Computed values

Calculations on ordered GaTe0.75Se0.25 [P3m1] (shear strain of +0.75% between the [0001] and [11-20] directions) with MACE-MPA-0+D3(BJ) (machine-learned potential) yield a lowest optical phonon at the zone centre (negative if imaginary) of 22.96 cm⁻¹.
With DD-r2SCANH, we obtain for the scandium indium gallium nitride Sc2InGaN4 [P2/m] a computed smallest direct gap of 3.028 eV.
With r2SCAN, we obtain for the zinc silicide Zn2Si [Immm] a volume of 15 Å³/atom.
With HISS+SOC, we obtain for Ba6MgZnSe8 [R32] a lowest optical phonon at the zone centre (negative if imaginary) of 49.09 cm⁻¹.
Calculations on TaMoGa intermetallic [I4mm] with HSE06 yield a density of states within about 0.2 eV of the Fermi level of 0.183 states/eV per atom, a mean Fermi velocity of 3.961 10⁵ m/s, a shear modulus (Hill average) of 110.7 GPa, a Young's modulus (Hill average) of 282.0 GPa, an elastic constant C11 of 326.8 GPa and an elastic constant C12 of 152.1 GPa.
Experimentally, unstrained LuPO4 (I41/amd) has a band gap of 8.3 eV. With HSE06, we obtain for zircon-type LuPO4 (-1.5% axial strain in the [001] direction) a computed band gap of 8.1 eV.
With PBEsol, we obtain for YScCu2Ga2 [P-3m1] (at 3 GPa) a volume of 17 Å³/atom.
Calculations on Ge1 Se1 Sn1 Te1 [Pmn2_1] with r2SCAN+rVV10 yield a hole mass (harmonic mean over directions) of 0.340 m_e, a shear modulus (Hill average) of 16.61 GPa, a Young's modulus (Hill average) of 41.23 GPa and a Poisson's ratio (Hill average) of 0.241.